[r2SCAN meta-GGA] Cs2 Li2 O4 Pt1 in #12: mean Cs-site bond distance (CN = 8) = 3.085 Å